SnWS<sub>4</sub> (space group P-6m2) | rev-vdW-DF2 | lowest optical phonon at the zone centre (negative if imaginary) 30.54 cm⁻¹
C18H4F4N4S4 (space group P-1) | HSE06+D3 | calculated band gap 2.02 eV
CaZrSO6 (space group P312) | PBEsol | formation energy -2.28 eV per atom
Rh<sub>7</sub>Si (space group Fm-3m) | PBEsol | bulk modulus 287 GPa